Simulation summary

| compound | symmetry | system | theory | result |
|---|---|---|---|---|
| half-Heusler MgCuSn | - | wavelength: 633, thickness: 10 | DFT (PBEsol) | contrast of the reflectance between polarisations at 633 nm 0 points; mean absorption of a small sphere in water from 400 to 700 nm 9.8 μm² per μm³; mean absorption of a small sphere in water from 700 to 1350 nm 11.4 μm² per μm³; mean ε2 of the transitions between bands from 800 to 2500 nm 13.4 |
| HfSBr | R3m, #160 | wavelength: 633, thickness: 10 | r2SCAN meta-GGA | contrast of the reflectance between polarisations at 633 nm 2 points |
| ZrTa3N4 | Pm-3m, #221 | - | r2SCAN meta-GGA | contrast of the reflectance between polarisations at 633 nm 0 points; mean ε2 of the transitions between bands from 800 to 2500 nm 15.0; mean absorption of a small sphere in water from 700 to 1350 nm 0.48 μm² per μm³; mean absorption of a small sphere in water from 400 to 700 nm 13.4 μm² per μm³ |